[RPBE//rev-vdW-DF2] CH2C(CH)NH2* → CH2C(CH)NH* + H* on θ-CuAl2(101) (Al/Cu-terminated) (remark: not checked against measurements; the surface itself rearranges; a pose that displaces a surface atom is lower): reaction energy at infinite separation of the adsorbed species = 0.24 eV
[rev-vdW-DF2] elementary step cyclo[C(CH2CH2)CHCHCHCH]* → cyclo[C(CH2CH)CHCHCHCH]* + H* on the Ir(100) surface (remark: not checked against measurements): reaction energy at infinite separation of the adsorbed species = -0.50 eV
[RPBE//rev-vdW-DF2] the reaction Hf(CpH)(NH2)* → Hf(CpH)* + NH2* on Hf/N-terminated HfN(100) (remark: this method puts whole depositions too far uphill): reaction energy at infinite separation of the adsorbed species = 1.03 eV
[rev-vdW-DF2//r2SCAN+rVV10] α-Al2O3(0001) after chlorination, bearing 5.1 terminal Cl and 5.1 bridging OH per nm², reaction O-H* + Ti(OiPr)4 → O-Ti(OiPr)3* + iPrOH (first ligand exchange), lateral cell area of 1.37 nm² (remark: not checked against measurements): overall reaction energy, from separated reactants to separated products = 0.07 eV, reaction energy from separated reactants to separated products, best site found = -0.10 eV, reaction energy from separated reactants to adsorbed products, before desorption = -0.32 eV, desorption energy of the gas-phase product = 0.38 eV
[optB88-vdW//rev-vdW-DF2] elementary step SiCl3OC(CH3)(CHC(CH3)(O))(ads) → SiCl2OC(CH3)(CHC(CH3)(O))(ads) + Cl(ads) on ScSi(010) with Sc/Si termination, indexed with axes c < a < b (remark: not checked against measurements; a lower, chelated state may have been missed): reaction energy at infinite separation of the adsorbed species = -2.45 eV
[r2SCAN+rVV10] F/Ge(100)-(2×1) with F-Ge-Ge-F dimers, etch step (*Ge)GeF3 + HCl(g) → *GeH + GeClF3(g) (HCl breaking the last Ge-Ge back bond; once the site has reacted with 2 F2), 1.28 nm² slab model (remark: not checked against measurements; may include the relief of strain in an etched pit; other bonds change too): energy of the separated products relative to the separated reactants = 1.38 eV, reaction energy from separated reactants to adsorbed products = 0.70 eV
[PBE0-D3(BJ) on r2SCAN+rVV10 geometries] amorphous-phase InGaZnO4, reaction Zn-O + CH3OH → Zn-OCH3 + H-O of one molecule with one Zn-O bond, single representative site, bond length 1.99 Å, nearest neighbors 5 O for the attacked Zn and 3 Zn and 1 Ga for the leaving O, whose other bonds lie at 101°, 105° and 132° to the breaking bond (remark: the same calculation in r2SCAN+rVV10 missed its lab check on reaction energies; a learned potential made the glass; other bonds change too; the search is unsure in glasses with a metal): net reaction energy E_rxn (reference: molecule in vacuum and empty glass matrix, negative values favorable) = 2.79 eV
[r2SCAN+rVV10//rev-vdW-DF2] CH3C(CH)O* → CH2C(CH)O* + H*, Al/Cu-terminated η2-CuAl(001), axes b < c < a (remark: not checked against measurements): reaction energy at infinite separation of the adsorbed species = 0.31 eV
[RPBE//rev-vdW-DF2] reaction CH3OH* → CH2OH* + H* on Ru(0001) precovered with 2.9 TMM per nm², 1.02 nm² cell, tmm: trimethylenemethane (remark: not checked against measurements): reaction energy at infinite separation of the adsorbed species = 1.38 eV
[rev-vdW-DF2 on r2SCAN+rVV10 geometries] amorphous-phase GeSe, reaction Ge-Ge + CH3OH → Ge-OCH3 + H-Ge of one molecule with one Ge-Ge bond, scission of a representative 2.47 Å Ge–Ge bond, attacked end attached to 2 Se and 2 Ge, leaving end to 2 Se and 2 Ge at 91°, 102° and 151° relative to the scissile bond (remark: the same calculation in r2SCAN+rVV10 missed its lab check on reaction energies; a learned potential made the glass; other bonds change too): net reaction energy E_rxn (reference: molecule in vacuum and empty glass matrix, negative values favorable) = 1.64 eV
[RPBE//r2SCAN+rVV10] 5-fold site of α-AlF3(01-12), ligand transfer F* + BBr3 → Br* + BFBr2, which hands Br to a top Al atom (originally bonded to 5 F), A = 1.92 nm² per surface cell (remark: not checked against measurements; the ligand ends on another atom): ΔE_reaction, most strongly bound state found to noninteracting products = -0.13 eV
[rev-vdW-DF2] Rh(CH2CHCH2)(CH2CHCH)(ads) → Rh(CH2CHCH2)(ads) + CH2CHCH(ads) on Rh(100) (remark: this method puts whole depositions too far uphill): reaction energy at infinite separation of the adsorbed species = 0.01 eV
[r2SCAN+rVV10//rev-vdW-DF2] the reaction Si(CH3)3(OC(CF3)(CHC(CF3)(O)))* → Si(CH3)2(OC(CF3)(CHC(CF3)(O)))* + CH3* on Cu(111) (remark: not checked against measurements): reaction energy at infinite separation of the adsorbed species = 0.51 eV
[ωB97M-V//r2SCAN+rVV10] otherwise adsorbate-free GaSb(110) surface, reaction CH3* + H* → CH4(g) (recombinative desorption) at two bonded surface atoms (Ga-CH3 and Sb-H), lateral cell area of 1.58 nm² (remark: not checked against measurements): reaction energy including product desorption = -0.26 eV, ΔE(ads. products), pre-desorption reaction energy = -0.48 eV, desorption energy of the gas-phase product = 0.22 eV
[RPBE//rev-vdW-DF2] surface reaction WO2Cl2(ads) + AlH2(ads) → AlH2Cl(ads) + WO2Cl(ads) on W(110) (remark: this method puts whole depositions too far uphill; a pose with a barely broken bond is lower): reaction energy at infinite separation of the adsorbed species = -1.11 eV
[PBE0-D3(BJ) on r2SCAN+rVV10 geometries] amorphous-phase As2Se3, reaction As-As + HF → As-F + H-As of one molecule with one As-As bond, one 2.57 Å As–As bond picked for a low transition state, attacked As bonded to 2 Se and 1 As, leaving As bonded to 2 Se and 1 As at 93° and 104° to the bond (remark: the same calculation in r2SCAN+rVV10 missed its lab check on reaction energies; a learned potential made the glass): net reaction energy E_rxn (reference: molecule in vacuum and empty glass matrix, negative values favorable) = 0.18 eV
[RPBE//r2SCAN+rVV10] otherwise hydrogen-terminated Si(001) 2x1 surface with rebonded SB-type steps, reaction Cl* + H* → HCl(g) (recombinative desorption) at the two atoms of the upper terrace's last dimer (Ge-Cl and Ge-H), lateral cell area of 4.73 nm² (remark: not checked against measurements): reaction energy including product desorption = 1.58 eV
[r2SCAN+rVV10] pristine Pt(111) surface, reaction C5H5* + H* → CpH (ligand's removal by adsorbed hydrogen; following CpH → C5H5* + H*), lateral cell area of 1.07 nm² (remark: not checked against measurements; its electronic state is in doubt): reaction energy including product desorption = 2.82 eV, ΔE(ads. products), pre-desorption reaction energy = 0.18 eV, desorption energy of the gas-phase product = 2.64 eV
[rev-vdW-DF2 on r2SCAN+rVV10 geometries] B-doped silica glass with B/Si = 4/15 (simulated as Si30B8O72), reaction B-O + HCl → B-Cl + H-O of one molecule with one B-O bond, one typical site, d(B–O) = 1.36 Å, ∠B–O–Si = 143°, attacked B coordination 3 O, leaving O coordination 1 B + 1 Si (remark: the same calculation in r2SCAN+rVV10 missed its lab check on reaction energies; the glass is a bond-switching model): net reaction energy E_rxn (reference: molecule in vacuum and empty glass matrix, negative values favorable) = 0.67 eV
[r2SCAN+rVV10//rev-vdW-DF2] dissociation of adsorbed CH2CCHCO into adsorbed CHCCHCO and H on the Al/Ru-terminated RuAl(110) surface (remark: not checked against measurements; the slab's lower magnetic state isn't used): reaction energy at infinite separation of the adsorbed species = -0.71 eV
[RPBE//r2SCAN+rVV10] clean Y2O3(111) surface of the bixbyite phase, ligand transfer O* + BF3 → O-BF2* + F*, which hands F to a top Y atom (originally bonded to 5 O), A = 1.94 nm² per surface cell (remark: not checked against measurements; the ligand ends on another atom): energy of the product relative to the separated reactants = -2.17 eV
[HSE06-D3(BJ)//r2SCAN+rVV10] otherwise adsorbate-free GaP(110), reaction C2H5* + H* → C2H6(g) (recombinative desorption) at two top atoms that face each other across a trough (Ga-C2H5 and P-H), lateral cell size 1.25 nm² (remark: not checked against measurements): ΔE_rxn (to separated products) = -0.20 eV, ΔE to the adsorbed products (before desorption) = -0.52 eV, E_des of the gas-phase product = 0.32 eV
[r2SCAN+rVV10//rev-vdW-DF2] H transfer from adsorbed CH3NH to the Mo/Si-terminated tetragonal MoSi2(110) surface to give CH3N* and H* (remark: not checked against measurements): reaction energy at infinite separation of the adsorbed species = -0.45 eV
[rev-vdW-DF2 on r2SCAN+rVV10 geometries] amorphous-phase La2Si2O7, reaction Si-O + HF → Si-F + H-O of one molecule with one Si-O bond, at one 1.64 Å bond selected for low product energy, attacked Si coordinated by 4 O, leaving O by 1 Si and 2 La, its other bonds at 96° and 108° to the breaking bond (remark: the same calculation in r2SCAN+rVV10 missed its lab check on reaction energies; a learned potential made the glass; other bonds change too; the search is unsure in glasses with a metal): net reaction energy E_rxn (reference: molecule in vacuum and empty glass matrix, negative values favorable) = -1.18 eV